Computed values

Th2CuAuAl6 (P4mm) was studied in r2SCAN meta-GGA, where its small-sphere absorption in water over the 400–700 nm range equals 12 μm²/μm³ and its small-sphere absorption in water over the 700–1350 nm range equals 4.2 μm²/μm³.